DFT results

formula; case; method; remark; A_iso(⁶⁹Ga) [MHz]; axial hyperfine coupling constant b of ⁶⁹Ga (with A∥ = a + 2b) [MHz]
wurtzite GaN; Mg substituting for Ga next to Mg substituting for Ga (Mg_Ga–Mg_Ga), charge -1, spin 1/2, about Cs symmetry, nucleus: Ga with 4 N at 1.93 to 1.96 Å, 4.96 Å from the atom with the most spin, mean of 2 alike; r2SCAN on HSE06 geometries; "the isotropic part lacks core polarization; in a test radical the isotropic part was over 25% off the all-electron value"; -13.2; 1.76